According to HISS, oxygen vacancy, low-density amorphous InGaZnO4, 5.24 g/cc (168-atom sample no. 4) (remark: a learned potential made the glass; not checked against measurements) has an E_CBM − ε(+2/0), each charge state in its own ground-state site of 0.05 eV.